Calculated properties

Q: What does r²SCAN+rVV10 give for tetragonal P42/nmc Hf0.5Zr0.5O2 with Sr substituting 3.12% of the cation sites and charge-compensating vacancies on 1.56% of the O sites (coherent with the (001) plane of the polar phase at 0% biaxial strain, in its own most stable orientation, one SQS supercell (Zr16Hf15SrO63)) (remark: not checked against measurements; the tetragonal cell is distorted, and is tetragonal only on average)?
A: The direction-averaged optical permittivity is 4.84.

Q: What does LAK on r²SCAN geometries give for a Zn atom (bonded to 4 O at 1.92 to 1.99 Å) (the higher in coupling of 2 such) in a-InGaZnO4 at a low density of 5.53 g/cm³ (sample 6, generated by quenching, no defect introduced) (remark: such values missed their lab check; a learned potential made the glass)?
A: The ⁶⁷Zn quadrupolar coupling constant C_Q is -8.0 MHz.

Q: What does r²SCAN give for an O atom (neighbours Zn at 1.95 Å (which has 4 O), In at 2.13 Å (4 O), In at 2.17 Å (5 O), In at 2.29 Å (5 O); 2.46 Å from the defect) at an O vacancy holding one H (charge +1; as H on metal; the missing O was bonded to 3 In; nearest metals In at 1.8 Å, In at 2.2 Å, In at 2.3 Å, In at 3.2 Å and In at 3.6 Å) in amorphous phase of In-Ga-Zn-O with 10:1:1 cation stoichiometry (remark: not checked against measurements; a learned potential made the glass; without the cell's charged background, about 0.2 eV higher per unit of positive charge; with the core hole its sign may differ)?
A: The O 1s BE shift (initial state only) vs. mean O BE of the defect-free film is 0.55 eV and the initial-state contribution to the O 1s binding energy shift, referenced to the same atom with no defect present is 0.49 eV.

Q: What does rev-vdW-DF2//r²SCAN+rVV10 give for the reaction [C5H4N]* + Ru(chd)(CO)3 → [C5H4N]Ru(chd)(CO)2* + CO (Ru(chd)(CO)3 = tricarbonyl(1,3-cyclohexadiene)ruthenium) at a full inhibitor layer of pyridine (bound by pyridine → C5H4N* + ½ H2; 4.5 per nm²), less one molecule per cell, on clean TiN(100) (1.78 nm² of surface per supercell) (remark: not checked against measurements; a spectator ligand has slipped on or left its metal; other bonds change too)?
A: The final-state energy with products adsorbed, relative to reactants at infinite separation is 1.03 eV and the E(separated products) − E(separated reactants) is 1.17 eV.

Q: What does DD-r²SCAN give for C at an interstitial site (C(i)) in monoclinic Ga2O3 (spin-polarized, total moment 0 μB at charge state +4 and 1 μB at charge state +3) (remark: one charge is never the lowest (negative U))?
A: The (4+/3+) defect level above the top of the valence band is 3.34 eV and the (4+/3+) defect level below the bottom of the conduction band is 2.20 eV.

Task: estimate the rev-vdW-DF2 result for a cluster of 4 Ta atoms on adsorbate-free Si(100) in the p(2×2) buckled-dimer reconstruction (minimum-energy configuration found, non-reacted with the surface) (remark: the same calculation in r2SCAN+rVV10 missed its lab check; may include a change of the surface itself; an atom lies within the surface; rests on an intact structure that is metastable against reacting with the surface; the flat form isn't level).
Answer: energy required to detach a single atom from the cluster onto the bare surface as an isolated adatom 1.59 eV

Q: What does r²SCAN-D4//ωB97X-D3(BJ) give for the dissociation of SbCl2Br into SbClBr and Cl in the gas phase (remark: not checked against measurements)?
A: The bond dissociation energy (BDE) at 0 K is 3.34 eV.

Q: What does LAK on r²SCAN geometries give for an H atom (neighbours Ga at 1.61 Å (which has 4 O), Zn at 1.78 Å (3 O); nearest O at 2.26 and 2.57 Å) at an O vacancy holding one H (charge -1; as H on metal; the missing O was bonded to 1 Ga and 2 Zn; nearest metals In at 1.6 Å, In at 1.8 Å, Zn at 1.9 Å, Zn at 3.5 Å and In at 3.6 Å) in amorphous In-Ga-Zn oxide (In:Ga:Zn = 5:1:3) (remark: such values missed their lab check, which had only other elements; a learned potential made the glass; it may ionize in a larger cell; metals trap two of the electrons, and in HSE06 such forms are almost never as stable as charge +1)?
A: The ²H quadrupole coupling constant C_Q is 0.083 MHz and the quadrupolar asymmetry is 0.25.

Q: What does detailed balance with unit sticking on r²SCAN+rVV10//rev-vdW-DF2 give for surface-bound CH2NH on (001)-oriented, Mo/N-terminated beta-phase Mo2N (remark: the same calculation in rev-vdW-DF2 missed its lab check on binding energies)?
A: The log10(k_des/s⁻¹) at 200 °C is -10.8, the log10(k_des/s⁻¹) at 300 °C is -5.8 and the log10(k_des/s⁻¹) at 400 °C is -2.4.

Task: estimate the HSE result for V_O in amorphous In-Ga-Zn-O (In:Ga:Zn = 1:1:4 at. ratio) (mean across samples) (remark: a learned potential made the glass; not checked against measurements).
Answer: minimax barrier for long-range diffusion starting at the lowest-energy site, charge state +2 1.58 eV

Task: estimate the LC-ωPBE-D3(BJ)/SMD//B3LYP-D4 result for the aqueous cleavage of the Si-Ge bond of SiH2(GeH3)-GeH3 (a cluster model of SiGe) by water (helped by ethylenediamine) (3 further explicit waters, etchant at 1 mol/L, associative path) (remark: this method missed its lab check).
Answer: ΔG_RC relative to isolated reactants (T = 25 °C) 19.9 kJ mol⁻¹, ΔG‡(TS1) vs. separated reactants (Si–O formation, 25 °C) 68.0 kJ mol⁻¹, free energy of intermediate 1 (adduct) at 25 °C with respect to the separated reactants 55.8 kJ mol⁻¹, second-intermediate free energy referenced to the free reactants (bond broken, entering group bonded to the centre, 25 °C) 50.7 kJ mol⁻¹, relative Gibbs energy of the third transition state (hydrogen transfer, 25 °C, separated reactants = 0) 55.1 kJ mol⁻¹ and Gibbs free energy of the product complex relative to the separated reactants at 25 °C -29.8 kJ mol⁻¹

Task: estimate the HSE06-D3//r²SCAN+rVV10 result for Ta(NtBu)(NEt2)3 adsorbed on a free monolayer of MoS2 (molecularly adsorbed at 0.72 per nm²) (remark: not checked against measurements).
Answer: E_ads (negative for stable adsorption) -1.45 eV

Q: What does CCSD(T)//ωB97X-D3(BJ) give for the electron-attachment-induced cleavage of vapor-phase SnBr2I into neutral SnBrI and the atomic bromine anion (remark: not checked against measurements)?
A: The thermochemical onset at 0 K is -1.80 eV.

Task: estimate the PBEsol (partly with r²SCAN force constants) + T-matrix and Boltzmann transport result for a substitutional La dopant (La(C)) in diamond (C) (q = -1, without phonon-carrier scattering) (remark: the same calculation in r2SCAN missed its lab check on dopants that give free carriers; rough, as it's largely extrapolated to long waves; from a small supercell, whose images affect the defect strongly).
Answer: κ_L at 300 K with 1 × 10²¹ defects/cm³ 76.2 W/mK

Task: estimate the HISS result for an undercoordinated Ge site (one dangling bond, three bonds to Ge) near the interface of a nitrided GeO2 film with its Ge(001) substrate (Ge side, 0.9 Å from interface 1, Fermi level at the top of the Ge valence band, w.r.t. H2 molecules) (remark: one site in one model; not checked against measurements).
Answer: ΔE_f (q = +1) from the H-terminated site 1.23 eV, ΔE_f (q = 0) from the H-terminated site 0.88 eV and ΔE_f (q = -1) from the H-terminated site 1.16 eV

Q: What does r²SCAN-D4/SMD//B3LYP-D4 give for the aqueous cleavage of the Si-O bond of Si(OH)3-OSiH3 (a cluster model of SiO2) by water (helped by NH4⁺) (microsolvated by 3 extra waters, 1 mol/L etchant, associative route) (remark: this method missed its lab check)?
A: The ΔG_RC relative to isolated reactants (T = 25 °C) is 12.0 kJ mol⁻¹, the free energy of intermediate 1 (adduct) at 25 °C with respect to the separated reactants is 70.3 kJ mol⁻¹, the ΔG of the second intermediate vs. separated reactants (adduct, 25 °C) is 76.1 kJ mol⁻¹ and the Gibbs free energy of the product complex relative to the separated reactants at 25 °C is 27.7 kJ mol⁻¹.

Task: estimate the scalar-relativistic ωB97M-V result for the S + Hf system (two neutral atoms in free space) (lowest state found, referenced to the free atoms) (remark: not checked against measurements).
Answer: pair potential V(r) at r = 0.25 Å 10672.0 eV, pair potential V(r) at r = 0.3 Å 6779.1 eV, pair potential V(r) at r = 0.35 Å 4527.7 eV, pair potential V(r) at r = 0.4 Å 3140.2 eV, pair potential V(r) at r = 0.45 Å 2225.1 eV and pair potential V(r) at r = 0.5 Å 1595.3 eV

Q: What does HSE give for an O atom (bonded to 2 Si at 1.64 to 1.66 Å with an angle of 141°; 4.2 Å from the defect's centre; 0.1 Å into the Si from the interface) at a Si dangling bond (backed by three Si) (charge -1; 0.3 Å into the Si from the interface) in a stack of HfSiO4 on Si(001) (remark: one small model of the interface)?
A: The ground-state IAO charge of O is -0.90 e.

Task: estimate the ωB97M-V//ωB97X-D3(BJ) result for gaseous Ru(C6H6)2⁺ (cation of: bis(benzene)ruthenium).
Answer: spin multiplicity of the lowest electronic state 2

Q: What does ωB97M-V//ωB97X-D3(BJ) give for gaseous SnFI3 (name: fluorotriiodotin) (remark: not checked against measurements)?
A: The VIE is 9.97 eV, the first adiabatic ionization energy is 9.58 eV and the adiabatic electron affinity is 2.74 eV.

Q: What does r²SCAN+rVV10 give for methanol adsorbed on clean InP(110) (molecularly adsorbed at 0.68 per nm²)?
A: The shortest bond from adsorbate O to surface In is 2.31 Å, the largest adsorption-induced change in C-O bond length is 0.020 Å, the largest adsorption-induced change in O-H bond length is 0.017 Å and the largest adsorption-induced change in C-H bond length is -0.007 Å.

Task: estimate the RPBE//r²SCAN+rVV10 result for the etch step HF(g) → F (on 1 Ir) + H (on 1 O) (HF splitting its H-F bond, starting over Ir and O) on clean IrO2(110) (periodic surface cell, 1.20 nm² in area) (remark: not checked against measurements).
Answer: reaction energy with the separated reactants as the zero of energy -1.62 eV

Task: estimate the r²SCAN+rVV10 result for the reaction SiHCl2* → SiCl2* + H* (decomposition of an adsorbed fragment; the group's H moves to a surface Si atom that is three or more bonds from its site, and its Si atom bonds to a surface Ge atom that is two bonds from its site) at the two atoms of one dimer (Si-SiHCl2 and Si-H) on otherwise clean Si0.5Ge0.5(001)-2×1, strained to the lattice of Si (−2.0%) (2.36 nm² cell) (remark: one random arrangement of the alloy; the reference surface relaxed to a lower form).
Answer: ΔZPE‡ -0.10 eV and zero-point correction to ΔE_rxn 0.00 eV

Task: estimate the LAK on r²SCAN geometries result for an O atom (bonded to 1 In, 1 Ga and 1 Zn at 1.80 to 2.09 Å) (the higher in coupling of 2 such) in amorphous In-Ga-Zn oxide (In:Ga:Zn = 2:2:1) (defect-free, quenched sample 4) (remark: such values missed their lab check; a learned potential made the glass).
Answer: ¹⁷O quadrupolar coupling constant C_Q 4.41 MHz

Task: estimate the ωB97M-V//ωB97X-D3(BJ) result for the reaction LuBr3⁺(g) → LuBr2⁺(g) + Br(g) (remark: not checked against measurements).
Answer: fragmentation energy at 0 K 1.37 eV

Task: estimate the rev-vdW-DF2//r²SCAN+rVV10 result for the removal of one surface atom as H2O(g) on rearranged form of bare monoclinic HfO2(001), after adsorbing 8.5 HF per nm² (1.05 nm² cell) (remark: not checked against measurements; a rebuilt layer, which a real surface needn't reach; an upper bound).
Answer: energy required for removal at the least strongly held site found, any ligands being taken from the surface 0.78 eV

Q: What does HSE06 on r²SCAN geometries give for an O atom (bonded to 1 In and 2 Ga; 2.71 Å from the defect) at an O vacancy holding two H (charge 0; as two H on metals; the missing O was bonded to 1 In and 3 Ga; nearest metals Ga at 2.1 Å, Ga at 2.1 Å, In at 2.3 Å, Ga at 2.8 Å and In at 3.5 Å) in amorphous oxide of In and Ga in the atomic ratio 1:5 (remark: such values missed their lab check; a learned potential made the glass)?
A: The ¹⁷O quadrupolar coupling constant C_Q is 6.22 MHz.

Q: What does transition-state theory on r²SCAN+rVV10 give for the reaction O-H* + Ti(NMe2)4 → O-Ti(NMe2)3* + HNMe2 (Ti(NMe2)4 = tetrakis(dimethylamido)titanium) on non-crystalline TiO2 with 4.1 surface OH groups per square nanometer (1.46 nm² slab cell, gas phase at 10 Pa) (remark: this method missed its lab check on sticking probabilities; an upper limit; no saddle was found; one patch of a glass that a learned potential made)?
A: The log₁₀ of the net reaction rate per surface site (s⁻¹) at 150 °C, side reactions ignored is 4.2, the log₁₀ of the net reaction rate per surface site (s⁻¹) at 250 °C, side reactions ignored is 4.2, the log₁₀ of the net reaction rate per surface site (s⁻¹) at 350 °C, side reactions ignored is 4.1 and the log₁₀ of the net reaction rate per surface site (s⁻¹) at 450 °C, side reactions ignored is 4.1.

Q: What does r²SCAN give for a Ga atom (bonded to 5 O; 3.50 Å from the defect) at an O vacancy (charge +2; the missing O was bonded to 3 Ga; nearest metals Ga at 2.3 Å, Ga at 2.3 Å, Ga at 2.6 Å, Ga at 2.8 Å and Ga at 3.5 Å) in amorphous oxide of Ga and Zn in the atomic ratio 5:1 (remark: such values missed their lab check; a learned potential made the glass)?
A: The C_Q(⁷¹Ga) is -12.4 MHz and the quadrupolar asymmetry is 0.62.

Q: What does harmonic transition-state theory on optB88-vdW//rev-vdW-DF2 give for cleavage of bromine from surface-bound SiBr3CH3, with SiBr2CH3 and Br both staying adsorbed, on TaSi2(10-12) terminated by silicon (remark: the same calculation in rev-vdW-DF2 missed its lab check on barriers)?
A: The log10 of the forward rate coefficient in s⁻¹ at 200 °C is 7.4, the log10 of the forward rate coefficient in s⁻¹ at 300 °C is 8.3, the log10 of the forward rate coefficient in s⁻¹ at 400 °C is 8.9, the log10 of the reverse rate constant in s⁻¹ at 300 °C, per site at unit coverages is -0.2 and the log10 of the reaction probability per gas-surface collision at 300 °C is -3.4.

Q: What does rev-vdW-DF2 give for the reaction AlCpI* → AlI* + (Cp)* on Al/Ni-terminated NiAl(110) (remark: this method missed its lab check; the saddle has no imaginary mode on a rigid slab)?
A: The activation energy (E_a) relative to the adsorbed reactant state is 0.63 eV.

Q: What does rev-vdW-DF2 give for CNH2* on Si-terminated IrSi(011) (setting with b < a < c)?
A: The shortest C–Ir bond length between adsorbate and surface is 1.96 Å, the r(C–N) within the adsorbate is 1.32 Å and the r(N–H) within the adsorbate is 1.02 Å.